Calculated properties

We ran scalar-relativistic CCSD(T) on the Mg + Fe system (two neutral atoms in free space) (head-on approach along the lowest potential curve found, at the stated c.m. energy) (remark: not checked against measurements) and found that its distance of closest approach r0 at E = 3000 eV is 0.2808 Å.
We ran GGA-PBEsol on the (4 3 -1) surface of Mo [Im-3m] (unreconstructed, vicinal to (110)) (remark: not checked against measurements) and found that its electron work function is 4.41 eV.